DFT results

WC (space group P-6m2), He trapped at a vacancy of W, He neighbors: 6 C + 8 W, incl. vacancy formation energy, μ(He) from He(g), μ(W) from elemental W by r2SCAN+rVV10 on rescaled r2SCAN geometries (remark: not checked against measurements) → solution energy without ZPE correction 8.04 eV, energy of dissolution (r2SCAN ZPVE included) 8.15 eV
WO3 (amorphous), one H2 molecule, most stable location in one simulation box, center-to-nearest-atom distance in undisturbed glass: 2.89 Å, shortest contact: H···O 2.65 Å by rev-vdW-DF2 on r2SCAN+rVV10 geometries (remark: not checked against measurements; a learned potential made the glass; its cells are open ones, with large voids) → dissolution energy (referenced to the free gas, negative if favorable) -0.10 eV
TaN (space group P-6m2), Os_Ta center by optB86b-vdW on r2SCAN geometries (remark: not checked against measurements) → Os impurity formation energy, referenced to bulk Os and bulk Ta 4.74 eV
WN (space group Pm-3m), Sn on W's site, rich limits set by the pure elements or spontaneous vacancies, ignoring other compounds by optB86b-vdW on r2SCAN geometries (remark: not checked against measurements) → solution energy of Sn under W-rich conditions, relative to bulk Sn 4.18 eV, solution energy of Sn under N-rich conditions, relative to bulk Sn 3.09 eV
TiN (space group Fm-3m), Rh_i center by RPBE on r2SCAN geometries (remark: not checked against measurements) → heat of solution of Rh from bulk rhodium 8.82 eV
single added Rh atom in borophosphosilicate glass of composition B:P:Si = 3:2:14, charge state -1, EF at midgap, averaged over the lowest-energy site of each cell by DD-PBE0 on r2SCAN geometries (remark: not checked against measurements; the glass is a bond-switching model) → solution energy relative to a free Rh atom 0.94 eV
RuSi (space group Pm-3m), Rh on Si's site, rich limits set by the pure elements or spontaneous vacancies, ignoring other compounds by PBEsol on r2SCAN geometries (remark: not checked against measurements) → solution energy of Rh under Ru-rich conditions, relative to bulk Rh 1.31 eV, solution energy of Rh under Si-rich conditions, relative to bulk Rh 2.23 eV
excess Rh atom in non-crystalline La2Si2O7, charge state +3, EF at midgap, averaged over the lowest-energy site of each cell by HSE06 on r2SCAN geometries (remark: not checked against measurements; a learned potential made the glass) → solution energy relative to a free Rh atom -1.31 eV
W2N (space group I41/amd), Mn_W center by r²SCAN (remark: not checked against measurements; the host's order may not be its lowest; the ideal crystal is unstable in this method) → Mn impurity formation energy, referenced to bulk Mn and bulk W -0.67 eV
ZrSi2 (space group Cmcm), F trapped at a vacancy of Si, lowest-energy Si site, F coordinated by 2 Zr and 3 Si, vacancy formation energy included, F from HF releasing H2, Si referenced to the pure element by RPBE on rescaled r2SCAN geometries (remark: not checked against measurements) → solution energy without ZPE correction 1.36 eV, energy of dissolution (r2SCAN ZPVE included) 1.30 eV
Pd2Si (space group P-62m), Y on Si's site, the lowest of the inequivalent sites by optB86b-vdW on r2SCAN geometries (remark: not checked against measurements) → Y impurity formation energy, referenced to bulk Y and bulk Si 0.17 eV
MoP (space group P-6m2), Sn_Mo center by PBEsol on r2SCAN geometries (remark: not checked against measurements) → Sn impurity formation energy, referenced to bulk Sn and bulk Mo 4.97 eV
Mo3Al (space group Pm-3n), Y on Al's site by PBEsol on r2SCAN geometries (remark: not checked against measurements) → Y impurity formation energy, referenced to bulk Y and bulk Al 3.65 eV
GeS2 (amorphous), one Kr atom, most stable location in one simulation box, center-to-nearest-atom distance in undisturbed glass: 3.7 Å, shortest contact: Kr···S 3.71 Å by PBE0-D3(BJ) on r2SCAN+rVV10 geometries (remark: not checked against measurements; a learned potential made the glass) → dissolution energy (referenced to the free gas, negative if favorable) -0.34 eV
Ti2CN (space group I41/amd), Fe_Ti center, atomically ordered alloy by optB86b-vdW on r2SCAN geometries (remark: not checked against measurements) → Fe impurity formation energy, referenced to bulk Fe and bulk Ti 4.12 eV
TiSi2 (space group Cmcm), In_Si center, most stable of the symmetry-inequivalent sites by optB86b-vdW on r2SCAN geometries (remark: not checked against measurements) → In impurity formation energy, referenced to bulk In and bulk Si 1.31 eV
Ta3N5 (amorphous), one N2 molecule, most favorable site in one cell, center to nearest glass atom 1.84 Å before insertion, shortest contact after insertion 2.31 Å for N–N by r2SCAN+rVV10 (remark: not checked against measurements; a learned potential made the glass; bonds of the glass change; for the intact gas, which may also react with the glass) → dissolution energy (referenced to the free gas, negative if favorable) 1.19 eV, zero-point correction to the dissolution energy 0.07 eV
MoC (space group P-6m2), Ta on Mo's site by RPBE on r2SCAN geometries (remark: not checked against measurements) → Ta impurity formation energy, referenced to bulk Ta and bulk Mo -0.18 eV
Ni2Al3 (space group P-3m1), Rh_Al center, most stable of the symmetry-inequivalent sites by optB86b-vdW on r2SCAN geometries (remark: not checked against measurements) → Rh impurity formation energy, referenced to bulk Rh and bulk Al 1.17 eV
ScAl (space group Pm-3m), Mo_Al center, Δμi ≤ 0 and vacancy E_f ≥ 0 as the only bounds on the rich limits, no limits from other compounds by r²SCAN (remark: not checked against measurements) → solution energy of Mo under Sc-rich conditions, relative to bulk Mo -0.94 eV, solution energy of Mo under Al-rich conditions, relative to bulk Mo 0.04 eV
excess Pt atom in non-crystalline NbN, inserted into the largest voids, then relaxed, average over sites by r²SCAN (remark: not checked against measurements; a learned potential made the glass; the glass settled further at some sites) → incorporation energy with respect to bulk Pt 0.64 eV
interstitial W atom in hydrogenated amorphous silicon containing 10 at.% hydrogen, charge state +2, EF at midgap, averaged over the lowest-energy site of each cell by r²SCAN (remark: not checked against measurements; a learned potential made the glass; charge or spin leaves the guest in some cells; an electronic state is unsure) → incorporation energy with respect to bulk W 1.13 eV, solution energy relative to a free W atom -6.80 eV
CoSi2 (space group Fm-3m), Y_Si center by PBEsol on r2SCAN geometries (remark: not checked against measurements) → Y impurity formation energy, referenced to bulk Y and bulk Si 2.13 eV
NbC (space group Fm-3m), In_i center by optB86b-vdW on r2SCAN geometries (remark: not checked against measurements; it pushes an atom of C off its site) → heat of solution of In from bulk indium 10.80 eV